Simulation summary

formula, symmetry, system, theory, remark, result
A15 Mo3Ge, Pm-3n, (221) surface, r2SCAN, -, surface energy γ 2.76 J/m^2
Ga2SiTe, "P-4m2, No. 115", -, r2SCAN+rVV10, -, rigidity modulus 36 GPa; tensile modulus 91 GPa
Li6SbAs, "I4_1/amd, No. 141", -, r2SCAN, -, net magnetic moment μ 0.00 μB per atom
Lu4BiSb3, "Pm-3m, No. 221", -, r2SCAN+rVV10, -, ΔEf -1.14 eV per atom
pyrochlore Sn2Ta2O7, -, -, r2SCAN+rVV10, -, ΔEf -2.42 eV per atom
Ba2CaCrO6, "Cmc2_1, No. 36", -, r2SCAN+U, -, ΔEf -2.62 eV per atom
Mg7MoSn8Sb16, "P-4, No. 81", (101) surface, r2SCAN+rVV10, -, surface energy γ 0.53 J/m^2
Ba5LaZn2Ta4O18, "P3, No. 143", -, r2SCAN, -, average volume per atom 13.6 Å^3/atom
Mg6Pd5HfBr36, "C2, No. 5", -, r2SCAN, -, B0 12 GPa
Fr2O, "Fm-3m, No. 225", -, r2SCAN+rVV10, -, density ρ 7.71 g/cc; ΔE vs. competing phases 156 meV per atom
Li2Hf3N4, "P6_3mc, No. 186", -, r2SCAN, -, net magnetic moment μ 0.00 μB per atom
SrRuO4, "I4_1/a, No. 88", -, r2SCAN, -, average volume per atom 14.6 Å^3/atom
Hf2N2Po, C2/c, start: r²SCAN, G₀W₀@r2SCAN, -, lowest direct r2SCAN+G0W0 bandgap 1.82 eV; difference between the direct and fundamental band gaps (G0W0 from r2SCAN) 0.08 eV
BaSr3Ti2Ge2O12, P4/mmm, "(101) surface, another cut", r2SCAN, may be polar, surface energy γ 1.43 J/m^2
HgZn2Be3Te6, "Pmc2_1, No. 26", (010) surface, r2SCAN, -, IP 4.95 eV
Co16SbO3(TeO3)7F16, "Pm, No. 6", -, r2SCAN+U, -, theoretical electronic band gap 0.58 eV